DFT results

Crystal	Space group	Theory	Remark	ΔE_mix vs. Cm TaNbP₂ and Cm TaNbAs₂ [meV atom⁻¹]
Nb₃Ta₃As₅P	No. 8	r2SCAN meta-GGA	-	4.618
Ta3Nb3AsP5	Cm	LAK	doubtful: it includes the strain energy of another functional's geometry	6.890